HISS run on Si vacancy with added 4 H near the interface of HfO2/SiO2 on Si0.75Ge0.25(001) strained to Si, 3.1 Å into the Si₀.₇₅Ge₀.₂₅ from interface 1, its upper (001) face against SiO₂ (remark: one site in one model; a nearby site is lower; a lower state of another sort isn't counted; not checked against measurements) finished: final-minus-initial energy of the passivation reaction, exchanging atoms with molecular H₂, at EF = Ev + Eg/2 of Si₀.₇₅Ge₀.₂₅ = -3.97 eV
HSE06 run on S on N's site with added H near the interface of SiO2 on the polar faces of GaN, 3.9 Å into the GaN from interface 1, the Ga face, (0001), of GaN against SiO2 (remark: one site in one model; not checked against measurements) finished: final-minus-initial energy of the passivation reaction, exchanging atoms with molecular H₂, at EF = Ev + Eg/2 of GaN = 0.97 eV